DFT results

| crystal | system | method | remark | ¹¹B Fermi contact term A_iso [MHz] | ¹¹B anisotropic hyperfine constant b (A∥ = a + 2b) [MHz] |
|---|---|---|---|---|---|
| hexagonal boron nitride | B-on-N antisite defect next to an Al substitutional on B, at the measured lattice, charge +3, spin 1/2, about Cs symmetry, nucleus: B with 2 N at 1.40 to 1.43 Å, 3.01 Å from the atom with the most spin, mean of 2 alike | HSE06 | in a test radical the isotropic part was over 25% off the all-electron value | -4.48 | 2.31 |